Computed values

[r2SCAN+rVV10] hexagonal BaAgAs in #194, neutral As monovacancy, arsenic-rich environment (remark: ends as Ag on As's site beside a vacancy of Ag): formation energy = 2.96 eV
[r²SCAN] hexagonal ScIr3B2 in #191, neutral Sc monovacancy, scandium-rich environment (remark: Another defect let the crystal relax to a form that is 3 meV per atom lower, so the crystal may be unstable, though in a metal so small a gain may come from the sampling of k-points): formation energy = 2.88 eV